Computed values

DFT (r2SCAN) predicts that V₄GeC₂Sb (No. 187) has a mean V Bader volume of 9.2 Å³, a mean Ge Bader volume of 19.0 Å³, a mean C Bader volume of 11.4 Å³ and a mean Sb Bader volume of 22.8 Å³.

DFT (r2SCAN) predicts that Cr₂MnNi₉ (No. 123) has a mean Cr Bader volume of 9.7 Å³, a mean Mn Bader volume of 10.0 Å³ and a mean Ni Bader volume of 11.5 Å³.

DFT (r2SCAN) predicts that Y₅Zn₂In (No. 140) has a mean Y Bader volume of 20.4 Å³, a mean Zn Bader volume of 32.5 Å³ and a mean In Bader volume of 45.3 Å³.

DFT (r2SCAN) predicts that YAcO₂S (No. 99) has a mean Y Bader volume of 14.5 Å³, a mean Ac Bader volume of 23.3 Å³, a mean O Bader volume of 16.4 Å³ and a mean S Bader volume of 36.4 Å³.

DFT (r2SCAN) gives Ba₂BiF₈ (No. 44) a mean Ba Bader volume of 22.2 Å³, a mean Bi Bader volume of 14.6 Å³ and a mean F Bader volume of 13.6 Å³.

DFT (r2SCAN) predicts that ScTl (No. 123) has a mean Sc Bader volume of 13.9 Å³ and a mean Tl Bader volume of 32.0 Å³.

r2SCAN+rVV10 predicts that KTlAg₂Cl₆ (No. 146) has a mean K Bader volume of 20.7 Å³, a mean Tl Bader volume of 18.1 Å³, a mean Ag Bader volume of 19.7 Å³ and a mean Cl Bader volume of 30.0 Å³.

DFT (r2SCAN) predicts that ThRu4As12 (Im-3) has a mean Th Bader volume of 21.8 Å³, a mean Ru Bader volume of 16.2 Å³ and a mean As Bader volume of 18.6 Å³.

DFT (r2SCAN) gives La₂Cu₃AgSn₄ (No. 115) a mean La Bader volume of 23.8 Å³, a mean Cu Bader volume of 17.3 Å³, a mean Ag Bader volume of 21.4 Å³ and a mean Sn Bader volume of 25.3 Å³.

DFT (r2SCAN) predicts that La₂₁Mn₈Sn₇C₁₂ (No. 225) has a mean La Bader volume of 25.0 Å³, a mean Mn Bader volume of 14.1 Å³, a mean Sn Bader volume of 46.5 Å³ and a mean C Bader volume of 15.9 Å³.

DFT (r2SCAN) predicts that LaPtZn₂Ga (No. 44) has a mean La Bader volume of 22.0 Å³, a mean Pt Bader volume of 25.6 Å³, a mean Zn Bader volume of 16.5 Å³ and a mean Ga Bader volume of 17.3 Å³.

DFT (r2SCAN) predicts that Ca3Mg3InGa2 (P-62m) has a mean Ca Bader volume of 15.7 Å³, a mean Mg Bader volume of 11.1 Å³, a mean In Bader volume of 54.0 Å³ and a mean Ga Bader volume of 46.3 Å³.

DFT (r2SCAN) predicts that ZrRu3B2 (P6/mmm) has a mean Zr Bader volume of 14.0 Å³, a mean Ru Bader volume of 15.5 Å³ and a mean B Bader volume of 7.5 Å³.

DFT (r2SCAN) gives Sr₃ScZn₄ (No. 123) a mean Sr Bader volume of 21.3 Å³, a mean Sc Bader volume of 13.9 Å³ and a mean Zn Bader volume of 32.3 Å³.

DFT (r2SCAN) predicts that LaMg₃Ni (No. 11) has a mean La Bader volume of 26.0 Å³, a mean Mg Bader volume of 16.7 Å³ and a mean Ni Bader volume of 37.4 Å³.

r2SCAN+rVV10 predicts that C₂₆H₃₈N₄O₈P₂ (No. 2) has a mean C Bader volume of 10.0 Å³, a mean H Bader volume of 5.1 Å³, a mean P Bader volume of 3.5 Å³, a mean O Bader volume of 18.4 Å³ and a mean N Bader volume of 12.2 Å³.

DFT (r2SCAN) gives Ca3Ag5F12 (P-62m) a mean Ag Bader volume of 17.8 Å³, a mean Ca Bader volume of 11.4 Å³ and a mean F Bader volume of 13.3 Å³.

r2SCAN+rVV10 gives Y₄GeBi₂Se (No. 10) a mean Y Bader volume of 16.8 Å³, a mean Ge Bader volume of 36.5 Å³, a mean Bi Bader volume of 42.3 Å³ and a mean Se Bader volume of 34.0 Å³.

DFT (r2SCAN) gives FeMo₂S₄ (No. 15) a mean Fe Bader volume of 10.6 Å³, a mean Mo Bader volume of 12.7 Å³ and a mean S Bader volume of 19.8 Å³.

DFT (r2SCAN) gives tetragonal tungsten bronze K₂LaNb₅O₁₅ (No. 127) a mean K Bader volume of 18.9 Å³, a mean La Bader volume of 16.9 Å³, a mean Nb Bader volume of 8.9 Å³ and a mean O Bader volume of 14.2 Å³.

DFT (r2SCAN) predicts that Ca₄Ni₂Zn₃ (No. 12) has a mean Ca Bader volume of 17.4 Å³, a mean Ni Bader volume of 24.3 Å³ and a mean Zn Bader volume of 27.9 Å³.

r2SCAN+rVV10 predicts that TlHgSbS₃ (No. 11) has a mean Tl Bader volume of 28.3 Å³, a mean Hg Bader volume of 27.2 Å³, a mean Sb Bader volume of 22.9 Å³ and a mean S Bader volume of 25.9 Å³.

r2SCAN+rVV10 gives C₁₅H₁₁BrO (No. 2) a mean C Bader volume of 10.7 Å³, a mean H Bader volume of 6.2 Å³, a mean O Bader volume of 17.9 Å³ and a mean Br Bader volume of 35.4 Å³.

DFT (r2SCAN) gives CsGa7 (R-3m) a mean Cs Bader volume of 35.3 Å³ and a mean Ga Bader volume of 21.3 Å³.